{"compound": "InGaTe2", "space_group": "P2/m", "method": "PBE", "mean bond length at the Te site for 6-fold coordination [Å]": 3.059}